Relaxed structures from a DFT study of an ordered monolayer of the phosphonic acid C2H7O3P (R-PO(OH)2 → RPO3H* + ½ H2, R = ethyl) on bare Ta(110)

They can include metastable forms, forms that only their symmetry keeps from distorting, and reference structures, such as a clean host or a free molecule. Many lattices were held, and may come from another functional. Learned potentials proposed many of the starting structures, and made any amorphous part.

A slab (4 C, 12 H, 6 O, 2 P and 20 Ta atoms), relaxed in rev-vdW-DF2 with the first 10 atoms held:
44
Lattice="6.6556 5.3786 0 -3.8032 2.6893 0 0 0 30" pbc="T T F"
Ta -1.902 1.345 1
Ta 0.951 1.345 1
Ta 0 4.034 1
Ta 2.852 4.034 1
Ta 1.902 6.723 1
Ta 0 0 3.329
Ta -0.951 2.689 3.329
Ta 1.902 2.689 3.329
Ta 0.951 5.379 3.329
Ta 3.803 5.379 3.329
Ta 0.934 1.337 5.638
Ta 0.006 4.047 5.613
Ta 2.866 4.044 5.631
Ta 1.909 6.734 5.648
Ta 4.74 6.707 5.633
Ta -0.993 2.705 7.776
Ta 1.904 2.712 7.927
Ta 1.006 5.356 7.987
Ta 3.814 5.374 8.133
Ta 2.841 8.05 8.129
O 1.938 2.459 10.13
O 0.732 5.04 10.131
O -0.125 0.288 10.246
O 3.998 5.311 10.234
O -0.676 2.934 10.344
H 0.234 2.496 10.373
P -0.599 4.505 10.683
P 5.282 5.323 11.09
H 1.57 5.871 11.148
O 1.72 6.622 11.814
H -1.593 2.034 12.208
C -0.61 4.666 12.478
C 5.004 6.368 12.536
H 3.182 3.058 12.687
H -1.576 4.254 12.813
H 3.946 6.187 12.794
H 0.612 2.924 12.931
H 1.504 4.468 12.951
C 0.55 3.986 13.199
H 0.326 0.75 13.461
C -0.74 0.687 13.73
H 5.737 5.051 14.114
H 0.414 4.048 14.29
H -0.925 1.402 14.546

A slab (4 C, 12 H, 6 O, 2 P and 20 Ta atoms), relaxed in rev-vdW-DF2 with the first 10 atoms held:
44
Lattice="6.6556 5.3786 0 -3.8032 2.6893 0 0 0 30" pbc="T T F"
Ta -1.902 1.345 1
Ta 0.951 1.345 1
Ta 0 4.034 1
Ta 2.852 4.034 1
Ta 1.902 6.723 1
Ta 0 0 3.329
Ta -0.951 2.689 3.329
Ta 1.902 2.689 3.329
Ta 0.951 5.379 3.329
Ta 3.803 5.379 3.329
Ta 0.947 1.352 5.636
Ta 0.007 4.029 5.625
Ta 2.859 4.029 5.632
Ta 1.895 6.723 5.629
Ta 4.747 6.725 5.661
Ta -0.043 0.04 7.847
Ta -0.896 2.678 7.909
Ta 1.888 2.731 8.015
Ta 3.8 5.313 8.045
Ta 0.977 5.367 7.986
O -2.414 2.569 9.635
O 2.111 2.537 10.166
O 3.83 5.516 10.186
O 0.843 5.628 10.169
H 0.821 3.154 10.751
H 1.667 6.799 10.812
P 3.833 6.94 10.758
P -0.357 5.031 10.921
O -0.012 3.527 11.213
O 2.401 7.307 11.305
H -0.792 1.563 11.998
C -1.836 1.773 12.25
H 3.038 4.132 12.396
H -1.906 2.849 12.477
C 3.151 3.047 12.55
H 2.155 2.674 12.85
H 4.541 5.263 13.294
H 1.398 5.72 13.298
C 4.379 6.333 13.462
C 0.395 5.396 13.61
H 3.324 6.506 13.717
H 0.429 4.311 13.79
H -1.67 1.243 14.335
H 3.961 3.205 14.563

A slab (4 C, 12 H, 6 O, 2 P and 20 Ta atoms), relaxed in rev-vdW-DF2 with the first 10 atoms held:
44
Lattice="-6.6556 2.6893 0 -0.9508 -5.3786 0 0 0 30" pbc="T T F"
Ta -2.852 -4.034 1
Ta -6.656 -1.345 1
Ta -3.803 -1.345 1
Ta -0.951 -1.345 1
Ta -4.754 1.345 1
Ta -4.754 -2.689 3.329
Ta -1.902 -2.689 3.329
Ta -5.705 0 3.329
Ta -2.852 0 3.329
Ta 0 0 3.329
Ta -2.867 -4.051 5.633
Ta -6.661 -1.345 5.63
Ta -4.74 1.37 5.634
Ta -0.969 -1.352 5.673
Ta -3.785 -1.346 5.693
Ta -5.632 -0.015 7.724
Ta -1.96 -2.8 8.021
Ta -0.005 0.002 7.963
Ta -2.859 0.074 8.071
Ta -4.746 -2.674 8.2
O -1.645 -2.516 10.057
O -0.127 -0.446 10.069
O -4.778 -2.471 10.302
O -2.601 -0.149 10.268
P -1.425 -1.107 10.633
H -7.229 -2.121 11.007
H -3.802 -0.127 11.078
P -5.192 -1.744 11.576
O -6.735 -1.582 11.742
O -4.648 -0.275 11.674
C -1.18 -1.312 12.418
H -6.756 1.169 12.513
H -1.68 -2.256 12.684
H -5.101 -3.659 12.933
H -3.558 -2.793 12.948
C -4.648 -2.658 13.024
H -2.062 -4.607 13.063
C -1.614 -0.167 13.334
H -2.699 -0.01 13.286
C -5.044 -1.98 14.341
H -6.138 -1.899 14.429
H -4.621 -0.967 14.416
H -1.349 -0.402 14.377
H -4.676 -2.563 15.199

A slab (4 C, 12 H, 6 O, 2 P and 20 Ta atoms), relaxed in rev-vdW-DF2 with the first 10 atoms held:
44
Lattice="6.6556 5.3786 0 -3.8032 2.6893 0 0 0 30" pbc="T T F"
Ta -1.902 1.345 1
Ta 0.951 1.345 1
Ta 0 4.034 1
Ta 2.852 4.034 1
Ta 1.902 6.723 1
Ta 0 0 3.329
Ta -0.951 2.689 3.329
Ta 1.902 2.689 3.329
Ta 0.951 5.379 3.329
Ta 3.803 5.379 3.329
Ta 0.013 4.029 5.617
Ta 2.832 4.011 5.59
Ta 0.964 1.333 5.671
Ta -1.894 1.361 5.661
Ta 1.896 6.734 5.662
Ta 3.731 5.33 7.77
Ta -0.885 2.755 7.889
Ta -3.763 2.701 8.007
Ta 0.977 5.307 8.025
Ta 1.897 2.732 8.085
O 5.045 5.49 9.557
O -2.237 2.541 9.792
O 0.859 5.66 10.194
O 2.133 2.616 10.284
P 4.518 6.568 10.548
H 2.289 6.027 10.664
H 0.796 3.249 10.911
P -0.327 5.137 11.027
O 3.146 6.172 11.208
O 0.01 3.649 11.423
H -0.054 1.38 11.692
C -1.07 1.095 11.995
H 5.623 5.389 12.196
H 3.13 4.333 12.414
C 3.286 3.264 12.623
H -1.745 2.911 13.015
H 2.334 2.879 13.031
C -1.566 1.849 13.232
H 1.59 6.066 13.212
C 0.624 5.73 13.619
H 4.155 6.788 13.61
H 0.72 4.666 13.881
H -0.814 1.793 14.035
H 4.236 3.605 14.544

A slab (2 C, 6 H, 3 O, 1 P and 12 Ta atoms), relaxed in rev-vdW-DF2 with the first 6 atoms held:
24
Lattice="4.754 2.6893 0 -3.8032 2.6893 0 0 0 30" pbc="T T F"
Ta -1.902 1.345 1
Ta 0.951 1.345 1
Ta 0 4.034 1
Ta 0 0 3.329
Ta -0.951 2.689 3.329
Ta 1.902 2.689 3.329
Ta -1.89 1.366 5.649
Ta 0.936 1.323 5.651
Ta -0.002 4.036 5.663
Ta 1.898 2.691 7.734
Ta -0.951 2.697 8.125
Ta 0.934 5.36 8.1
O -1.125 2.817 10.212
O 1.052 5.233 10.256
P -2.359 2.358 11.006
H 3.382 3.089 10.97
O 2.595 3.525 11.426
H 1.073 1.638 12.201
C -2.48 3.304 12.527
H -0.34 3.629 12.765
H -3.343 2.913 13.094
C -1.2 3.299 13.367
H -0.981 2.296 13.76
H -1.303 3.986 14.221

A slab (2 C, 6 H, 3 O, 1 P and 12 Ta atoms), relaxed in rev-vdW-DF2 with the first 6 atoms held:
24
Lattice="4.754 2.6893 0 -3.8032 2.6893 0 0 0 30" pbc="T T F"
Ta -1.902 1.345 1
Ta 0.951 1.345 1
Ta 0 4.034 1
Ta 0 0 3.329
Ta -0.951 2.689 3.329
Ta 1.902 2.689 3.329
Ta 0.012 4.049 5.642
Ta 0.954 1.352 5.661
Ta 2.837 4.017 5.653
Ta -0.945 2.695 7.756
Ta 0.002 0.018 8.024
Ta 1.912 2.705 8.144
O -3.59 2.732 10.19
O 1.89 2.952 10.263
H -0.534 1.4 10.613
O -1.186 2.164 10.762
P 2.058 4.358 10.859
H -0.487 4.384 12.326
C 1.681 4.386 12.625
H 0.17 2.829 12.834
H -2.909 2.748 12.927
C 0.267 3.914 12.977
H 2.447 3.787 13.144
H 0.031 4.15 14.027

A slab (2 C, 6 H, 3 O, 1 P and 12 Ta atoms), relaxed in rev-vdW-DF2 with the first 6 atoms held:
24
Lattice="4.754 2.6893 0 -3.8032 2.6893 0 0 0 30" pbc="T T F"
Ta -1.902 1.345 1
Ta 0.951 1.345 1
Ta 0 4.034 1
Ta 0 0 3.329
Ta -0.951 2.689 3.329
Ta 1.902 2.689 3.329
Ta -1.89 1.366 5.649
Ta 0.935 1.323 5.65
Ta -0.003 4.035 5.662
Ta 1.897 2.69 7.736
Ta -0.956 2.694 8.131
Ta 0.933 5.359 8.09
O -1.139 2.77 10.222
O 1.039 5.232 10.253
H 3.354 3 10.883
P -2.377 2.272 10.983
O 2.518 3.406 11.283
H 1.178 1.464 12.375
C -2.441 3.086 12.588
H -1.421 3.016 13.007
H 4.061 2.575 13.149
C -3.476 2.5 13.556
H 1.488 4.13 13.765
H 0.349 0.356 14.512

A slab (4 C, 12 H, 6 O, 2 P and 28 Ta atoms), relaxed in rev-vdW-DF2 with the first 14 atoms held:
52
Lattice="8.5572 8.0679 0 -3.8032 2.6893 0 0 0 30" pbc="T T F"
Ta -1.902 1.345 1
Ta 0.951 1.345 1
Ta 0 4.034 1
Ta 2.852 4.034 1
Ta 1.902 6.723 1
Ta 4.754 6.723 1
Ta 3.803 9.412 1
Ta 0 0 3.329
Ta -0.951 2.689 3.329
Ta 1.902 2.689 3.329
Ta 0.951 5.379 3.329
Ta 3.803 5.379 3.329
Ta 2.852 8.068 3.329
Ta 5.705 8.068 3.329
Ta 0.95 1.336 5.64
Ta 0.008 4.051 5.63
Ta 1.897 6.714 5.636
Ta 3.814 9.419 5.644
Ta 2.858 4.038 5.679
Ta 4.762 6.732 5.659
Ta 6.639 9.386 5.653
Ta -0.97 2.677 7.749
Ta 2.858 8.059 7.76
Ta 1.909 2.664 7.892
Ta 0.953 5.389 8.016
Ta -3.781 2.697 8.121
Ta 3.825 5.398 8.145
Ta 5.672 8.039 8.12
O -0.166 0.143 10.196
O 0.983 5.12 10.203
O 3.563 5.21 10.248
O 5.818 7.995 10.287
O 2.266 2.983 10.547
H -0.592 5.299 10.541
P 2.288 4.575 10.809
P 7.165 7.785 11.018
H 4.318 8.512 11.001
O 3.539 8.958 11.458
H -2.011 2.571 11.552
H -0.257 2.365 11.755
C -1.234 2.191 12.233
H 1.687 6.914 12.491
C 7.136 8.762 12.532
C 2.241 4.794 12.595
H 3.411 6.625 12.74
H 1.28 4.372 12.939
H 3.039 4.164 13.025
C 2.409 6.261 13.006
H 6.178 8.562 13.043
H -1.278 2.772 13.169
H 7.94 8.38 13.183
H 2.275 6.375 14.092

A slab (4 C, 12 H, 6 O, 2 P and 28 Ta atoms), relaxed in rev-vdW-DF2 with the first 14 atoms held:
52
Lattice="8.5572 8.0679 0 -3.8032 2.6893 0 0 0 30" pbc="T T F"
Ta -1.902 1.345 1
Ta 0.951 1.345 1
Ta 0 4.034 1
Ta 2.852 4.034 1
Ta 1.902 6.723 1
Ta 4.754 6.723 1
Ta 3.803 9.412 1
Ta 0 0 3.329
Ta -0.951 2.689 3.329
Ta 1.902 2.689 3.329
Ta 0.951 5.379 3.329
Ta 3.803 5.379 3.329
Ta 2.852 8.068 3.329
Ta 5.705 8.068 3.329
Ta 0.95 1.337 5.64
Ta 0.006 4.051 5.629
Ta 1.897 6.715 5.637
Ta 3.813 9.419 5.643
Ta 2.857 4.039 5.679
Ta 4.763 6.732 5.659
Ta 6.64 9.386 5.654
Ta -0.973 2.68 7.749
Ta 2.861 8.06 7.763
Ta 1.906 2.666 7.887
Ta 0.95 5.391 8.011
Ta -3.779 2.698 8.118
Ta 3.828 5.402 8.149
Ta 5.673 8.033 8.121
O -0.154 0.148 10.191
O 0.976 5.117 10.196
O 3.556 5.206 10.249
O 5.831 7.996 10.292
H -0.598 5.298 10.54
O 2.259 2.98 10.553
P 2.279 4.574 10.808
P 7.18 7.797 11.021
H 4.334 8.525 11.017
H -1.995 2.594 11.531
O 3.559 8.976 11.476
H -0.24 2.385 11.714
C -1.211 2.219 12.206
H 1.653 6.919 12.46
C 7.159 8.793 12.523
C 2.219 4.804 12.592
H 3.374 6.647 12.741
H 1.258 4.378 12.929
H 3.017 4.184 13.036
C 2.371 6.276 12.992
H 6.205 8.599 13.044
H -1.243 2.811 13.136
H 7.97 8.419 13.171
H 2.217 6.399 14.075

A slab (4 C, 12 H, 6 O, 2 P and 28 Ta atoms), relaxed in rev-vdW-DF2 with the first 14 atoms held:
52
Lattice="-9.5081 2.6893 0 -0.9508 -5.3786 0 0 0 30" pbc="T T F"
Ta -2.852 -4.034 1
Ta -9.508 -1.345 1
Ta -6.656 -1.345 1
Ta -3.803 -1.345 1
Ta -0.951 -1.345 1
Ta -7.606 1.345 1
Ta -4.754 1.345 1
Ta -7.606 -2.689 3.329
Ta -4.754 -2.689 3.329
Ta -1.902 -2.689 3.329
Ta -8.557 0 3.329
Ta -5.705 0 3.329
Ta -2.852 0 3.329
Ta 0 0 3.329
Ta -2.869 -4.051 5.645
Ta -3.821 -1.352 5.636
Ta -6.649 -1.328 5.637
Ta -0.942 -1.336 5.633
Ta -7.599 1.336 5.636
Ta -5.711 -4.029 5.685
Ta -9.488 -1.336 5.691
Ta -1.916 -2.665 7.75
Ta -7.596 -2.671 7.762
Ta -2.866 -0.079 7.913
Ta -9.488 2.667 7.995
Ta -4.723 -2.647 8.137
Ta -5.687 0.007 8.117
Ta -8.514 0.076 8.138
O -1.233 -4.685 10.095
O -4.794 -2.965 10.23
O -8.81 -0.29 10.203
O -5.313 0.246 10.211
O -2.806 0.074 10.3
H -7.459 2.086 10.348
H -1.859 0.438 10.417
P -4.084 0.985 10.736
P -9.495 -1.484 10.877
O -8.501 -2.695 11.162
H -1.234 -2.836 12.347
C -10.03 -0.975 12.517
C -4.146 0.975 12.532
H -5.242 -0.898 12.719
H -5.948 -3.754 12.803
H -3.479 -1.089 12.8
H -1.045 0.121 12.808
H -4.183 -3.912 12.907
H -9.153 -0.54 13.025
C -4.317 -0.44 13.099
C -1.149 -4.796 13.34
H -8.969 2.481 13.539
H -4.358 -0.413 14.199
H -1.519 -4.416 14.304

A slab (4 C, 12 H, 6 O, 2 P and 28 Ta atoms), relaxed in rev-vdW-DF2 with the first 14 atoms held:
52
Lattice="8.5572 8.0679 0 -3.8032 2.6893 0 0 0 30" pbc="T T F"
Ta -1.902 1.345 1
Ta 0.951 1.345 1
Ta 0 4.034 1
Ta 2.852 4.034 1
Ta 1.902 6.723 1
Ta 4.754 6.723 1
Ta 3.803 9.412 1
Ta 0 0 3.329
Ta -0.951 2.689 3.329
Ta 1.902 2.689 3.329
Ta 0.951 5.379 3.329
Ta 3.803 5.379 3.329
Ta 2.852 8.068 3.329
Ta 5.705 8.068 3.329
Ta -1.894 1.363 5.632
Ta 1.911 6.736 5.649
Ta 3.798 9.4 5.632
Ta 0.956 1.354 5.657
Ta -0.014 4.018 5.656
Ta 2.852 4.035 5.665
Ta 4.744 6.711 5.656
Ta 0.944 5.377 7.746
Ta -3.786 2.679 7.795
Ta 5.689 8.082 7.785
Ta -0.985 2.654 8.133
Ta 1.906 2.68 8.124
Ta 3.78 5.377 8.098
Ta 2.873 8.092 8.121
O 1.749 2.836 10.207
O 2.67 8.22 10.199
O -0.821 2.56 10.275
O 3.894 5.245 10.255
P 0.525 2.385 11.024
H -2.306 3.113 11.009
P 5.241 5.107 11.009
H 2.416 5.84 11.022
O 0.728 0.874 11.474
O 1.656 6.295 11.5
H 4.752 7.107 12.102
H 0.17 4.377 12.192
C 0.411 3.355 12.53
C 5.107 6.131 12.479
H 3.402 9.399 12.633
H 2.554 3.664 12.77
H -0.457 2.978 13.098
H 4.298 5.712 13.103
C 6.411 6.289 13.268
C 1.689 3.346 13.373
H 2.951 8.013 13.669
H 1.899 2.344 13.774
H 6.257 6.97 14.118
H 1.59 4.04 14.221

A slab (4 C, 12 H, 6 O, 2 P and 28 Ta atoms), relaxed in rev-vdW-DF2 with the first 14 atoms held:
52
Lattice="8.5572 8.0679 0 -3.8032 2.6893 0 0 0 30" pbc="T T F"
Ta -1.902 1.345 1
Ta 0.951 1.345 1
Ta 0 4.034 1
Ta 2.852 4.034 1
Ta 1.902 6.723 1
Ta 4.754 6.723 1
Ta 3.803 9.412 1
Ta 0 0 3.329
Ta -0.951 2.689 3.329
Ta 1.902 2.689 3.329
Ta 0.951 5.379 3.329
Ta 3.803 5.379 3.329
Ta 2.852 8.068 3.329
Ta 5.705 8.068 3.329
Ta 0.937 1.334 5.628
Ta -0.006 4.023 5.603
Ta 3.819 9.45 5.594
Ta -1.907 1.371 5.669
Ta 2.865 4.042 5.661
Ta 1.901 6.703 5.695
Ta 4.748 6.713 5.678
Ta 1.93 2.622 7.804
Ta 2.908 8.169 7.801
Ta 0.925 5.259 7.937
Ta -0.93 2.744 8.004
Ta 3.797 5.353 8.02
Ta 8.524 8.084 7.998
Ta 5.637 8.158 8.069
O 5.423 5.327 9.669
O 2.275 5.542 9.743
O -0.138 0.202 10.253
O 5.832 8.216 10.258
O -1.394 2.374 10.45
H -2.33 2.769 10.489
P 2.081 6.84 10.57
H 4.193 7.487 10.818
P 7.117 8.858 10.801
H 3.689 3.869 11.294
O 3.402 7.211 11.367
H 0.995 4.362 11.849
C 0.848 6.534 11.838
H 4.664 4.705 12.528
C 1.029 5.197 12.566
C 7.105 8.793 12.604
H 3.833 9.365 12.793
H -0.494 1.157 12.939
H 5.897 6.997 12.871
H 6.311 9.483 12.941
H 1.985 5.158 13.111
C 6.884 7.385 13.166
H 0.217 5.055 13.296
H 6.933 7.398 14.265
